| Crystal | Functional | Ni-Cl separation at the saddle point for the dissociating bond [Å] | Forming Al-Cl bond distance at the TS [Å] | abs(ν_imag) at the TS, rigid slab [cm⁻¹] | net atomic Bader charges summed over the adsorbate in the transition state [e] | ΔE_ZPE‡ for the forward reaction [eV] |
|---|---|---|---|---|---|---|
| AlH2* + NiCl2* → AlH2Cl* + NiCl* step on the (10-11) surface of Ni2Al3 with Al termination | rev-vdW-DF2 | 2.63 | 3.13 | 109 | -3.46 | -0.01 |